transition-state theory on optB88-vdW//r²SCAN+rVV10 run on W(110) (clean surface), H2O adsorbed on a full inhibitor layer of 2,2,6,6-tetramethyl-3,5-heptanedione (enol) (bound by Hthd → C11H19O2* + ½ H2; 1.3 per nm²), cell footprint 1.48 nm², gas pressure set to 10 Pa (remark: r2SCAN+rVV10 missed its lab check on layers' densities and losses) finished: log10 of the equilibrium fractional coverage by the intact molecule, ignoring reactions (250 °C) = -6.4
transition-state theory on optB88-vdW//r²SCAN+rVV10 run on amorphous SiO2 film surface with an areal OH density of 4.1/nm², bis(acetylacetonato)dicarbonylruthenium adsorbed, cell footprint 1.45 nm², gas pressure set to 10 Pa (remark: not checked against measurements; one patch of a glass that a learned potential made; the slab has a lower form) finished: log10 of the equilibrium fractional coverage by the intact molecule, ignoring reactions (250 °C) = -2.3
transition-state theory on HSE06-D3(BJ)//r²SCAN+rVV10 run on amorphous HfO2 with 6.7 OH per nm², tetrakis(ethylmethylamido)hafnium adsorbed on a full inhibitor layer of bis(dimethylamino)dimethylsilane (bound by SiMe2(NMe2)2 + H* → SiC4H12N* + C2H7N; 1.7 per nm²), 1.19 nm² cell, gas at 10 Pa (remark: not checked against measurements; one patch of a glass that a learned potential made; with estimated vibrations) finished: log10 of the equilibrium fractional coverage by the intact molecule, ignoring reactions (250 °C) = -6.5
transition-state theory on r²SCAN+rVV10 run on a-Si3N4 with an areal density of 4.3 per nm² for NH2 and 4.3 per nm² for NH, RuO4 adsorbed on a full inhibitor layer of acetic acid (bound by AcOH + NH2* → C2H3O2* + NH3; 4.3 per nm²), cell footprint 1.16 nm², gas pressure set to 10 Pa (remark: not checked against measurements; one patch of a glass that a learned potential made; the slab has a lower form; with estimated vibrations) finished: log10 of the equilibrium fractional coverage by the intact molecule, ignoring reactions (250 °C) = -5.8
transition-state theory on optB88-vdW//r²SCAN+rVV10 run on Cu(100) (clean surface), butanethiol adsorbed, cell footprint 1.01 nm², gas pressure set to 10 Pa (remark: not checked against measurements) finished: log10 of the equilibrium fractional coverage by the intact molecule, ignoring reactions (250 °C) = -3.2
transition-state theory on rev-vdW-DF2//r²SCAN+rVV10 run on clean TiN(100), tricarbonyl(1,3-cyclohexadiene)ruthenium adsorbed on a full inhibitor layer of butanal (bound by butanal → C4H7O* + ½ H2; 5.6 per nm²), cell footprint 1.78 nm², gas pressure set to 10 Pa (remark: not checked against measurements; its electronic state is in doubt; with estimated vibrations) finished: log10 of the equilibrium fractional coverage by the intact molecule, ignoring reactions (250 °C) = -9.7
transition-state theory on optB88-vdW//r²SCAN+rVV10 run on bare Co(0001), TiCl4 adsorbed, 0.84 nm² cell, gas at 10 Pa (remark: not checked against measurements) finished: log10 of the equilibrium fractional coverage by the intact molecule, ignoring reactions (250 °C) = 0.0
transition-state theory on rev-vdW-DF2//r²SCAN+rVV10 run on bare Ru(0001), dicarbonyl(cyclopentadienyl)(ethyl)ruthenium adsorbed on a full inhibitor layer of acetic acid (bound by AcOH → C2H3O2* + ½ H2; 7.6 per nm²), less one molecule per cell,, 1.57 nm² cell, gas at 10 Pa (remark: not checked against measurements; with estimated vibrations) finished: log10 of the equilibrium fractional coverage by the intact molecule, ignoring reactions (250 °C) = -10.8
transition-state theory on optB88-vdW//r²SCAN+rVV10 run on amorphous Al2O3 film surface with an areal OH density of 7.2/nm², Mo(CO)6 adsorbed on a full inhibitor layer of bis(dimethylamino)dimethylsilane (bound by SiMe2(NMe2)2 + H* → SiC4H12N* + C2H7N; 1.8 per nm²), cell footprint 1.11 nm², gas pressure set to 10 Pa (remark: not checked against measurements; one patch of a glass that a learned potential made; the slab has a lower form; with estimated vibrations) finished: log10 of the equilibrium fractional coverage by the intact molecule, ignoring reactions (250 °C) = -6.5
transition-state theory on r²SCAN+rVV10 run on clean (001) surface of C54-type TiSi2, MoCl5 adsorbed on a full inhibitor layer of acetic acid (bound by AcOH → C2H3O2* + H*; 3.2 per nm²), less one molecule per cell,, cell footprint 1.57 nm², gas pressure set to 10 Pa (remark: not checked against measurements; the slab has a lower form; with estimated vibrations) finished: log10 of the equilibrium fractional coverage by the intact molecule, ignoring reactions (400 °C) = 0.0